monoclinic CuGaSeS (Cc)
functional: GW (G₀W₀@r2SCAN)
spectral weight of the quasiparticle peak at the VBM: 0.71
quasi-particle pole strength at the conduction band bottom: 0.78

monoclinic ScTi5N4 (C2/m)
functional: r2SCAN meta-GGA
ρλ along the worst axis: 31.3 ×10⁻¹⁶ Ω m²

AgZnIn10S16 (P-4m2)
functional: r2SCAN meta-GGA
mean atomic volume: 23.0 Å³ per atom

rhombohedral Y2AsSe (R-3m)
functional: r2SCAN meta-GGA
density of states at the Fermi level: 0.34 per eV per atom

cubic FrAu (Pm-3m)
functional: HSE06 hybrid DFT
calculated Eg: 1.10 eV

YInF6 (Fm-3m)
functional: r2SCAN meta-GGA
per-atom electron population of the occupied F(2p) states: 5.6
centroid of the occupied F 2p PDOS (E_VBM = 0): -0.91 eV

tetragonal MnFe2F8 (I-42m)
functional: r2SCAN+U shifted to the HSE06 gap
n(E ⊥ c) at 589 nm: 1.73
index of refraction along c at a wavelength of 589 nm: 1.69

hexagonal Al7C3N3 (P6_3mc)
functional: r2SCAN meta-GGA
imaginary dielectric function ε2 (interband only) at 0.5 eV: 2.6
imaginary dielectric function ε2 (interband only) at 0.75 eV: 1.7
imaginary dielectric function ε2 (interband only) at 1 eV: 0.16
imaginary dielectric function ε2 (interband only) at 1.25 eV: 0.11
imaginary dielectric function ε2 (interband only) at 1.5 eV: 0.12
imaginary dielectric function ε2 (interband only) at 2 eV: 0.37